## Ag$_{2}$HgGeS$_{2}$Te$_{2}$ (No. 42), (110)-oriented surface, t$_{film}$ = 6.0 Å
PBEsol results
surface energy: 0.2 J/m2

## Sc5Ru4Ga (P4/mmm), neutral Sc vacancy (site 2 of 3), 40-atom cell
OFR2 results
density of states within about 0.4 eV of the Fermi level: 0.775 states/eV per atom

## Tl2MnCl2Br4 (I4/mmm), neutral Cl interstitial, 36-atom cell
HSE06 results
remark: doubtful
net spin moment of the cell: 15 μB

## rhodium silver silicide Rh$_{2}$AgSi (No. 123)
MACE-MPA-0 (machine-learned potential) results
bulk modulus: 149 GPa

## TiNiAl$_{2}$ intermetallic, thin (001)-oriented layer, thickness: approx. 12 Å, indexing: ordered cell, substitution: Ge for outermost Al
HSE06 results
density of states within about 0.2 eV of the Fermi level: 0.481 states/eV per atom

## CaTi2O4-type magnesium aluminate, Te-on-Mg substitution, on 1 of 6 sublattice sites
TASK results
calculated widest gap near the Fermi level: 3.074 eV
calculated gap between filled and empty levels: 3.074 eV

## Heusler MnCo$_{2}$Ge, Ir-on-Mn substitution, on 1 of 8 sublattice sites
PBEsol results
density of states within about 0.4 eV of the Fermi level: 0.508 states/eV per atom
spin polarisation near the Fermi level: 29.34 %
net spin moment of the cell: 38.01 μB
largest spin moment on one atom: 3.007 μB

## A15 V$_{3}$Pt, Zr-on-vanadium substitution, on 1 of 24 sublattice sites
r2SCAN results
lattice constant a: 4.815 Å
mean distance from the doped site to its 14 nearest neighbours: 2.861 Å
change in volume per atom: 1.987 %